{"formula": "SiH2I adsorbed on the CH2CHCH2-precovered Si-terminated CoSi2(111) surface (6.3 CH2CHCH2/nm²)", "case": "lateral cell area: 1.12 nm²", "xc": "rev-vdW-DF2", "remark": "the surface itself rearranges; the layer rearranges into a higher form than its reference, and a lower one may exist; the search may have missed a lower arrangement of the layer", "minimum adsorbate–surface Si–Co distance [Å]": 2.22, "shortest bond from adsorbate Si to surface Si [Å]": 2.46, "minimum adsorbate–surface H–Si distance [Å]": 1.68, "longest Si-H bond length in the adsorbate [Å]": 1.72, "intra-adsorbate Si–I bond length [Å]": 2.55}